Cu2BeSiS3Se (Cm); DFT-PBEsol; bulk elastic modulus 92 GPa